First-principles data

rhombohedral CsTmTe2 (R-3m) was studied in MACE-MPA-0 (machine-learned potential), where its lowest optical-branch frequency at the BZ center (negative for an imaginary mode) equals 45.33 cm^-1. orthorhombic InB4P2As3 (Imm2) was studied in GFN1-xTB (tight binding) (remark: doubtful: it relaxed to a cell whose proportions differ from the given one's by over 8%), where its lowest optical-branch frequency at the BZ center (negative for an imaginary mode) equals 34.99 cm^-1. Within DFT (PBEsol), tetragonal Ti3Sr2BaO9 (P4/mmm) (+2% biaxial strain in the (100) plane) is found to have a lowest optical-branch frequency at the BZ center (negative for an imaginary mode) of -218.4 cm^-1, a mean high-frequency relative permittivity of 6.561 and a zero-frequency electronic refractive index (directional average) of 2.561. HfPt2NiGe2 (P-4m2) was studied in MACE-MPA-0 (machine-learned potential), where its lowest optical-branch frequency at the BZ center (negative for an imaginary mode) equals 45.21 cm^-1. tetragonal Cu2PtFe (I-4m2) was studied in EAM (force field), where its lowest optical-branch frequency at the BZ center (negative for an imaginary mode) equals 146.1 cm^-1. triclinic C12H14N4O6Zn (P-1) (at 2 GPa) was studied in rVV10, where its lowest optical-branch frequency at the BZ center (negative for an imaginary mode) equals 41.87 cm^-1. Within MACE-MPA-0 (machine-learned potential), TiRu2Al5 (Pmmm) is found to have a lowest optical-branch frequency at the BZ center (negative for an imaginary mode) of -88.34 cm^-1. Within MACE-MPA-0 (machine-learned potential), Ba2ZnWO6 (Fm-3m) is found to have a lowest optical-branch frequency at the BZ center (negative for an imaginary mode) of 92.38 cm^-1.